{"formula": "TaNb2B2", "sg": "P4/mbm", "case": "(221) surface", "xc": "r²SCAN", "surface energy [J/m²]": 3.4}
{"formula": "intermetallic Sc3Ni2Os4", "sg": "I41/amd, tetragonal", "xc": "r²SCAN", "density [g/cm³]": 11.98, "energy above competing phases [meV/atom]": 21, "cohesive energy [eV/atom]": 6.41, "states at Fermi level [per eV per atom]": 0.72}
{"formula": "Ag2SiTe3", "sg": "Cc, monoclinic", "xc": "r2SCAN+rVV10", "theoretical band gap [eV]": 1.4}
{"formula": "In8TeS7", "sg": "R3m", "xc": "r2SCAN+rVV10", "volume [Å³ per atom]": 28}
{"formula": "BaSrO2", "sg": "Fd-3m", "case": "(100) surface", "xc": "r2SCAN+rVV10", "surface energy [J/m²]": 0.6}
{"formula": "SrPo3", "sg": "C2/m, monoclinic", "xc": "r²SCAN", "formation energy [eV per atom]": -0.8}
{"formula": "Hf2SeS2", "sg": "P3m1, trigonal", "xc": "r²SCAN", "ratio of the second-greatest to the greatest of the three principal plasma energies": 1, "share of sunlight that a flat surface absorbs [%]": 52, "transmittance of daylight through a film 10 nm thick [%]": 30, "plasmonic quality −ε1/ε2 at 633 nm": 0.00, "reflectance at 633 nm [%]": 35, "contrast of the reflectance between polarisations at 633 nm [points]": 23}
{"formula": "ordered In1.5Al0.5O3", "sg": "R-3, rhombohedral", "xc": "r²SCAN", "volume [Å³ per atom]": 12}
{"formula": "VSbO5", "sg": "C2/c, monoclinic", "xc": "r2SCAN+rVV10", "magnetic moment [μB per atom]": 0.0}
{"formula": "ordered Sc0.125Al0.875N", "sg": "Pm, monoclinic", "xc": "r²SCAN", "formation energy [eV per atom]": -1.6}
{"formula": "strontium mercury niobium oxide (Sr2Hg4Nb3O10)", "sg": "Cmmm, orthorhombic", "xc": "r2SCAN+rVV10", "volume [Å³ per atom]": 16}
{"formula": "calcium gold silicide (CaAu2Si2)", "sg": "I4/mmm, tetragonal", "case": "(102)-oriented surface", "xc": "GGA-PBEsol", "surface energy [J/m²]": 1.0}
{"formula": "CuSiB6", "sg": "P21/c, monoclinic", "case": "spin polarization neglected", "xc": "HSE06", "volume [Å³ per atom]": 9}
{"formula": "barium thorate (BaThO3)", "sg": "Pnma, orthorhombic", "xc": "r²SCAN", "density [g/cm³]": 7.58, "energy above competing phases [meV/atom]": 10, "cohesive energy [eV/atom]": 6.93, "experiment": "BaThO3 (cubic perovskite, Pm-3m): density = 7.63 g/cm³ (theoretical density)"}
{"formula": "tantalum gold carbide (Ta2AuC)", "sg": "P63/mmc, hexagonal", "xc": "r²SCAN", "bulk modulus [GPa]": 232}
{"formula": "wurtzite mercury telluride", "xc": "r2SCAN+rVV10", "formation energy [eV per atom]": -0.2, "experiment": "HgTe (F-43m): formation enthalpy = -33.9 kJ/mol (298 K)"}